Calculated properties

With DFT (PBEsol), we obtain for Fr2MoAgI6 (Fm-3m, cubic) (remark: doubtful: the gap is so narrow that the bands may be crossed or inverted) a calculated band gap Eg of 0.14 eV.
Experiment gives TiO2 (phase not stated) a band gap of 3.2 eV (pure). Calculations on ramsdellite TiO2 with GFN1-xTB (tight binding) yield a calculated band gap Eg of 1.97 eV.
With HSE06 hybrid DFT, we obtain for ZnLi3 (I4/mmm) (on the lattice of ZnAl3) a calculated band gap Eg of 0.00 eV.
With HSE06 hybrid DFT, we obtain for MgZr3 (P63/mmc, hexagonal) a calculated band gap Eg of 0.00 eV.